Calculated properties

1. the reaction Mo(C2H4)Cp2Cl* → MoCp2Cl* + C2H4* on Mo(110): harmonic transition-state theory on optB88-vdW//rev-vdW-DF2 (remark: the same calculation in rev-vdW-DF2 missed its lab check on barriers) log10(k1/s⁻¹), forward step, T = 200 °C 8.4, log10(k1/s⁻¹), forward step, T = 300 °C 9.2, log10(k1/s⁻¹), forward step, T = 400 °C 9.7, log10 of the backward rate constant in site⁻¹ s⁻¹ at 300 °C and unit coverages 9.0
2. a-Al2O3 with a surface OH coverage of 7.2 per nm², tetrakis(dimethylamido)hafnium adsorbed on a full inhibitor layer of ethanol (bound by EtOH + OH* → C2H5O* + H2O; 5.4 per nm²), less one molecule per cell,, in-plane cell area 1.11 nm², pressure of the gas 10 Pa: transition-state theory on rev-vdW-DF2//r2SCAN+rVV10 (remark: not checked against measurements; one patch of a glass that a learned potential made; the slab has a lower form; with estimated vibrations) log10 of the equilibrium fractional coverage of the molecular (non-dissociated) precursor state at 250 °C, ignoring its reactions -8.7